Computed values

When a nanosheet of TiZrSe₄ (biaxial strain ε∥ = +1%) is calculated with DFT-LDA (remark: doubtful: the k-mesh, or the interpolation on it, may be too coarse), the vacuum work function is 5.5 eV.

We ran rev-vdW-DF2 on a nanosheet of Mo₃WO₁₂ (remark: doubtful) and found that its vacuum work function is 8.2 eV.

We ran DFT (PBEsol) on a sheet of C (-1.2% biaxial strain in its plane) (remark: doubtful) and found that its vacuum work function is 4.2 eV.

When a nanosheet of ZrSeTe (fixed MoSeTe cell) is calculated with DFT (PBE) (remark: doubtful), the vacuum work function is 4.4 eV.